First-principles data

C5H5CoN5O3 (space group P-1, no. 2), (001) slab, terminated by H over HO by r2SCAN+rVV10 => tensile surface stress averaged over directions 0.1 N/m
barium hexathiohypodiphosphate (space group P21/c, no. 14), (011) slab, terminated by BaS over S by r2SCAN+rVV10 => tensile surface stress averaged over directions 0.3 N/m
La5Si3O13 (space group P63/m, no. 176), (10-11) slab, terminated by a half-occupied layer of O over La, O, a half-occupied layer of O and LaSiO by r2SCAN => surface energy 0.81 J/m2
CoPd2Se2 (space group Ibam, no. 72), (101) slab, terminated by Pd over Se by r2SCAN => tensile surface stress averaged over directions 0.9 N/m
CuAlSnSe4 (space group I-4, no. 82), Sn_Cu center by HSE06 (remark: further charges may be stable) => transition level above valence band (+3/+2) 0.24 eV, transition level below conduction band (+3/+2) 1.34 eV, transition level above valence band (+2/+1) 0.36 eV, transition level below conduction band (+2/+1) 1.22 eV, transition level above valence band (+1/0) 1.56 eV, transition level below conduction band (+1/0) 0.02 eV
Bi10O12(SeO4)3 (space group C2, no. 5), v_Bi center, site 4c at 0.24 0.5 0.82, in equilibrium with the phases into which the crystal would decompose by r2SCAN with HSE06 band edges => formation energy with Fermi level in mid gap 1.09 eV
MgCd3O4 (space group P-43m, no. 215), (210) slab, terminated by a half-occupied layer of MgCd over O by r2SCAN => filled surface states above valence top 0.29 eV, tensile surface stress averaged over directions 0.3 N/m
wurtzite aluminum nitride (space group P63mc, no. 186), nearest-neighbor Li_Al–Y_Al pair by HSE06 => metastable transition level above valence band (0/-1) 1.12 eV, metastable transition level below conduction band (0/-1) 4.48 eV